Q: What does r2SCAN give for LaSiO₃F (P6̄2c)?
A: The energy above the convex hull is 0.0 meV atom⁻¹, the atomisation energy per atom is 6.64 eV/atom and the mass density is 4.93 g/cm3.

Task: estimate the r2SCAN result for CaGeSeO₆ (P3̄1c) (at 300 K).
Answer: lattice thermal conductivity along the a axis 16 W/mK, b-direction phonon thermal conductivity k_ph 16 W/mK and c-axis lattice thermal conductivity 6.5 W/mK